First-principles data

Q: What does r2SCAN+rVV10 give for Li2HgSBr2 [Cmc21]?
A: The energy of formation is -1.21 eV per atom.

Q: What does DFT (r2SCAN) give for Nb3RuAs8 [Cm]?
A: The energy of formation is -0.46 eV per atom.

Task: estimate the hybrid DFT (HSE06) result for Mg3ZnO4 [Pm-3m].
Answer: energy of formation -2.46 eV per atom

Task: estimate the DFT (r2SCAN) result for CsRbAu [C2/m].
Answer: energy of formation -0.24 eV per atom